compound & case & method & result \\
\hline
the reactant complex of the gas-phase silylation ReCl5 + Si2H6 → Re(SiH3)Cl4 + SiH3Cl & triplet & ωB97X-D3(BJ) (ωB97X-V for some structures) & entropy minus the summed entropies of the isolated reactants, all at 1 bar and 298 K -141.2 J/(mol K) \\
In(CH$_{3}$)$_{3}$···CH$_{3}$CH(CH$_{3}$)OH reactant complex on the gas-phase protonolysis pathway to In(CH$_{3}$CH(CH$_{3}$)O)(CH$_{3}$)$_{2}$ + CH$_{4}$ & singlet & ωB97X-D3(BJ) & entropy minus the summed entropies of the isolated reactants, all at 1 bar and 298 K -171.1 J/(mol K); Hirshfeld partial charge summed over the first reactant's atoms -0.20 e \\
initial complex formed between InCl$_{2}$F and HCl in the gas phase before protolytic cleavage to InCl$_{3}$ and HF & singlet & ωB97X-D3(BJ) & entropy minus the summed entropies of the isolated reactants, all at 1 bar and 298 K -127.1 J/(mol K); Hirshfeld partial charge summed over the first reactant's atoms -0.17 e \\
product complex of the gas-phase ligand exchange Rh(hfac)(CO)2 + SiH3N(CH3)2 → Rh(N(CH3)2)(CO)2 + SiH3OC(CF3)(CHC(CF3)(O)) & singlet; hfac: hexafluoroacetylacetonate & ωB97X-D3(BJ) & entropy minus the summed entropies of the isolated reactants, all at 1 bar and 298 K -206.7 J/(mol K); r(Rh–Si) for the extra bond linking the two reactants 2.69 Å; MBO of the extra Rh–Si bond between the two reactants 0.23; r(Rh–H) for the extra bond linking the two reactants 1.68 Å; MBO of the extra Rh–H bond between the two reactants 0.48; Hirshfeld partial charge summed over the first reactant's atoms 0.06 e \\
intermediate in the gas-phase ligand-exchange reaction Sc(CH$_{3}$)$_{2}$Br + Al(CH$_{3}$)$_{3}$ → Sc(CH$_{3}$)$_{3}$ + Al(CH$_{3}$)$_{2}$Br & singlet, with both the old and the new bonds & ωB97X-D3(BJ) & entropy minus the summed entropies of the isolated reactants, all at 1 bar and 298 K -190.7 J/(mol K); Hirshfeld partial charge summed over the first reactant's atoms -0.01 e \\
product complex for the gas-phase ligand-exchange reaction InH$_{2}$(CH$_{3}$) + BH$_{3}$ → InH$_{3}$ + BH$_{2}$CH$_{3}$ & singlet & ωB97X-D3(BJ) & entropy minus the summed entropies of the isolated reactants, all at 1 bar and 298 K -155.8 J/(mol K); r(In–B) for the extra bond linking the two reactants 2.39 Å; MBO of the extra In–B bond between the two reactants 0.34; r(In–H) for the extra bond linking the two reactants 1.95 Å; MBO of the extra In–H bond between the two reactants 0.35; r(H–B) for the extra bond linking the two reactants 1.31 Å \\
reactant complex of the gas-phase abstraction Rh(EtCp)(cod) + CH3 → Rh(cyclo[CH2CH2CHCHCH2CHCHCH])(EtCp) + CH4 & doublet; cod: 1,5-cyclooctadiene & ωB97X-D3(BJ) & entropy minus the summed entropies of the isolated reactants, all at 1 bar and 298 K -93.5 J/(mol K); Hirshfeld partial charge summed over the first reactant's atoms -0.02 e; α minus β electron population on the first reactant's atoms 0.04 \\
product complex for the gas-phase ligand-exchange reaction TaHI$_{4}$ + SiH$_{4}$ → TaH$_{2}$I$_{3}$ + SiH$_{3}$I & singlet & ωB97X-D3(BJ) & entropy minus the summed entropies of the isolated reactants, all at 1 bar and 298 K -132.5 J/(mol K); Hirshfeld partial charge summed over the first reactant's atoms -0.02 e \\
initial complex formed between Mo(OH)$_{2}$F$_{4}$ and H$_{2}$O in the gas phase before protolytic cleavage to Mo(OH)$_{3}$F$_{3}$ and HF & singlet & ωB97X-D3(BJ) & entropy minus the summed entropies of the isolated reactants, all at 1 bar and 298 K -129.7 J/(mol K); r(H–O) for the extra bond linking the two reactants 1.56 Å; MBO of the extra H–O bond between the two reactants 0.20; Hirshfeld partial charge summed over the first reactant's atoms -0.15 e \\
product complex for the gas-phase ligand-exchange reaction MoH(O)$_{2}$F + SiH$_{4}$ → MoH$_{2}$(O)$_{2}$ + SiH$_{3}$F & singlet & ωB97X-D3(BJ) & entropy minus the summed entropies of the isolated reactants, all at 1 bar and 298 K -121.6 J/(mol K); Hirshfeld partial charge summed over the first reactant's atoms -0.15 e \\
the reactant complex of the gas-phase protolysis Sn(OH)Cl + H2O → Sn(OH)2 + HCl & singlet & ωB97X-D3(BJ) & entropy minus the summed entropies of the isolated reactants, all at 1 bar and 298 K -130.4 J/(mol K); Hirshfeld partial charge summed over the first reactant's atoms -0.15 e \\
gas-phase WH$_{2}$Br$_{3}$···AlH$_{3}$ adduct formed prior to ligand exchange to WH$_{3}$Br$_{2}$ and AlH$_{2}$Br & doublet & ωB97X-D3(BJ) & entropy minus the summed entropies of the isolated reactants, all at 1 bar and 298 K -163.7 J/(mol K); r(W–Al) for the extra bond linking the two reactants 2.67 Å; MBO of the extra W–Al bond between the two reactants 0.52; r(H–Al) for the extra bond linking the two reactants 1.78 Å; MBO of the extra H–Al bond between the two reactants 0.36; Hirshfeld partial charge summed over the first reactant's atoms -0.02 e \\